DFT results

Ba₃ZnP₂S(110) (#123) (13.2 Å thin film) was studied in PBEsol (remark: doubtful: it includes the strain energy of another functional's geometry), where its γ_surf equals 0.44 J/m2.
Within WC, delta-tungsten mononitride(112̄0) (10.0 Å thin film) is found to have a work function φ of 4.54 eV. In experiments on WN (phase not stated), the work function is 5 eV (capacitor top electrode material).
Within PBEsol, epsilon-iron monosilicide(001) (#198) (4.4 Å thin film) (remark: doubtful) is found to have a work function φ of 4.64 eV.
Within PBE+D4, the (010) surface of BiSbO4 (Cmmm) (7.4 Å film) (remark: doubtful: it includes the strain energy of another functional's geometry) is found to have a γ_surf of 0.48 J/m2.